First-principles data

HSE gives tetragonal ordered RbAlSn₀.₅Si₀.₅ (space group P4mm) a computed band gap of 0.00 eV.

r²SCAN+rVV10 gives monoclinic BaCuSbSe₃ (space group P2₁/m) an elastic constant (C46) of -0.5 GPa.

r²SCAN+rVV10 shifted to the HSE06 gap predicts that monoclinic Sr₂HgO₂I₂ (space group C2/m) has a refractive index at long wavelengths of 2.07, an electronic permittivity of 4.27, a refractive index at 589 nm of 2.13, a birefringence at long wavelengths of 0.084, a birefringence at 589 nm of 0.096 and a Abbe number of 24.

r²SCAN predicts that MgFeGe (space group P4/nmm) has an elastic constant (C11) of 128 GPa, an elastic constant (C12) of 80.0 GPa, an elastic constant (C13) of 51.7 GPa, an elastic constant (C33) of 160 GPa, an elastic constant (C44) of 47.8 GPa and an elastic constant (C66) of 74.0 GPa.

r²SCAN gives RbPb2Ta3O10 (space group P4/mmm) an electrons per atom (filled shells, Ta 5d) of 2.4, a band centre from the valence band top (filled shells, Ta 5d) of -3.93 eV, an electrons per atom (filled shells, O 2p) of 4.9 and a band centre from the valence band top (filled shells, O 2p) of -2.57 eV.

r²SCAN predicts that weberite-type Sm₃TaO₇ (space group C222₁) has a nearest neighbours (Ta–O) of 1.93 Å and a nearest neighbours (Sm–O) of 2.27 Å.

r²SCAN+rVV10 predicts that K2PuSnTe4 (space group P2/m) has a field gradient Vzz (Sn) of 2.25 ×10²¹ V/m² and a field gradient's asymmetry (Sn) of 0.04.

r²SCAN predicts that monoclinic Ba₃In₄Ge₂ (space group C2/m) has an elastic constant (C11) of 61.7 GPa, an elastic constant (C12) of 23.4 GPa, an elastic constant (C13) of 15.6 GPa, an elastic constant (C22) of 80.8 GPa, an elastic constant (C23) of 20.1 GPa and an elastic constant (C33) of 79.9 GPa.